Mg2Zn3S4Se (Cm), (010) surface, 7.8 Å film
functional: OFR2
theoretical E_g (direct): 2.805 eV

YScCSe (R3m, rhombohedral), (11-20) slab, 8.9 Å film
functional: HISS
theoretical E_g (direct): 1.571 eV

Nb2Te3 (P21/m, monoclinic), (110) slab, 9.5 Å film
functional: HSE
theoretical E_g (direct): 0.583 eV

In5PAs2Sb2 (Imm2, orthorhombic), (100) slab, 6.6 Å film
functional: HISS+SOC
theoretical E_g (direct): 1.183 eV

Ta2WMoO11 (R3m, rhombohedral), two-dimensional (2D) nanosheet, 1 layer
functional: HSE
theoretical E_g (direct): 4.313 eV

Cs2SCl4Br2 (I4/mmm, tetragonal), (101) slab, 11.9 Å film
functional: HSE03
theoretical E_g (direct): 2.768 eV

Na3Ca2TaO6 (Fddd, orthorhombic), (001) slab, 9.8 Å film
functional: HSE
theoretical E_g (direct): 3.793 eV

Ag2SnS2Te (Cmc21, orthorhombic), (100) slab, 12.3 Å film
functional: HISS
theoretical E_g (direct): 2.395 eV